Task: estimate the LAK on r2SCAN geometries result for a Zn atom (bonded to 3 O; 3.95 Å from the defect) at an O vacancy (charge 0; the missing O was bonded to 1 Ga and 2 Zn; nearest metals Ga at 1.5 Å, Zn at 1.7 Å, Zn at 1.9 Å, Ga at 2.7 Å and Ga at 2.7 Å) in InGaZnO₄ (amorphous, quench rate = 270 K/ps) (remark: such values missed their lab check; a learned potential made the glass; includes a lasting rearrangement of the glass).
Answer: ⁶⁷Zn NMR quadrupolar coupling parameter C_Q -51.7 MHz